{"formula": "CaBiO3", "sg": "R3", "case": "holes", "xc": "r2SCAN with spin–orbit coupling", "remark": "The undoped crystal's own electrons and holes change the coefficient by 10 μV/K or more up to 10¹⁹ per cm³ at 900 K, and the second set's often at heavier doping and lower temperature too. Those values hang on the gap, and on giving electrons and holes the same relaxation time. r2SCAN usually makes a gap too narrow. HSE06 gives these bands a gap of 1.66 eV", "S (900 K, doping 1e+18 cm⁻³) [uV/K]": 267, "S (900 K, doping 1e+19 cm⁻³) [uV/K]": 577, "S (900 K, doping 1e+20 cm⁻³) [uV/K]": 389, "S (900 K, doping 1e+21 cm⁻³) [uV/K]": 187}